First-principles data

FeNbGe₂ [No. 59], spins 90° spiral by PBEsol -> mean nearest-neighbour (NN) spacing 2.541 Å
ordered PtCoGe₀.₅Si₁.₅ [No. 6], +1.8% shear strain between [001] and [010] by r²SCAN -> mean nearest-neighbour (NN) spacing 2.319 Å, minimum distance from Si to its nearest neighbors 2.260 Å, distance from Si to its farthest first-shell neighbor 2.788 Å
MgTaBi [P4/nmm], on the lattice of MgHfBi by r²SCAN -> mean nearest-neighbour (NN) spacing 3.070 Å, mean Ta-site bond distance (CN = 12) 3.072 Å
LaY5Sb6 [C2/m], +4.5% shear strain between [100] and [010] by r²SCAN -> mean nearest-neighbour (NN) spacing 3.081 Å, minimum distance from Sb to its nearest neighbors 3.055 Å, distance from Sb to its farthest first-shell neighbor 3.243 Å
monoclinic tungsten(VI) oxide [No. 14], +1.5% biaxial strain in the (010) plane, other dimensions held by PBEsol -> mean nearest-neighbour (NN) spacing 1.806 Å, minimum distance from W to its nearest neighbors 1.781 Å, distance from W to its farthest first-shell neighbor 2.118 Å
Ge₂Bi₂Se₅, 2D slab, -0.5% biaxial strain in its plane by HSE06 -> mean nearest-neighbour (NN) spacing 2.822 Å, thickness between the outermost atoms 13.54 Å, minimum distance from Ge to its nearest neighbors 2.818 Å, distance from Ge to its farthest first-shell neighbor 2.836 Å
Nb₆CuAsP [No. 174], +2.4% biaxial strain in the (0001) plane, other dimensions held by r²SCAN -> mean nearest-neighbour (NN) spacing 2.594 Å, minimum distance from Cu to its nearest neighbors 2.562 Å, distance from Cu to its farthest first-shell neighbor 2.562 Å
La₃Y₃P₂As₄ [No. 5], +3% uniaxial strain along [010], other dimensions held by r²SCAN -> mean nearest-neighbour (NN) spacing 2.963 Å, minimum distance from As to its nearest neighbors 2.929 Å, distance from As to its farthest first-shell neighbor 3.107 Å
Cd3SnO [Pm-3m], on the lattice of Ca3SnO by PBEsol -> mean nearest-neighbour (NN) spacing 2.587 Å, mean Cd-site bond distance (CN = 2) 2.389 Å
MoSi₂ (molybdenum disilicide) [No. 63], on the lattice of TiSi2 by r²SCAN -> mean nearest-neighbour (NN) spacing 2.490 Å, mean Mo-site bond distance (CN = 10) 2.656 Å
Nb₂VCr [No. 123], on the lattice of Nb2VMo by PBEsol -> mean nearest-neighbour (NN) spacing 2.725 Å, mean Cr-site bond distance (CN = 8) 2.713 Å
Hf₄WN₄ [No. 87], +3.6% biaxial strain in the (100) plane, other dimensions held by r²SCAN -> mean nearest-neighbour (NN) spacing 2.213 Å, minimum distance from W to its nearest neighbors 2.251 Å, distance from W to its farthest first-shell neighbor 2.329 Å